[PET-MAD-S 1.6 (machine-learned potential)] hexagonal AlGa3Na [P6/mmm]: stiffness matrix element C44 = 7.63 GPa, VRH Poisson's ratio = 0.385, longitudinal sound velocity vl (polycrystalline) = 3.711 km/s, polycrystalline transverse sound velocity = 1.604 km/s, θD from the mean sound velocity = 200.6 K